Simulation summary

CuS (R-3m) was studied in r2SCAN, where its formation energy equals -0.19 eV/atom. Experimentally, CuS (P63/mmc) has a formation enthalpy of -53.1 kJ/mol (298 K). hexagonal Cr4C3N (P-6m2) was studied in r2SCAN, where its formation energy equals -0.11 eV/atom. Within r2SCAN, orthorhombic Ti2ZrN3 (Immm) is found to have a formation energy of -1.89 eV/atom. La3MgO (Pm-3m) was studied in r2SCAN+rVV10, where its formation energy equals -1.33 eV/atom.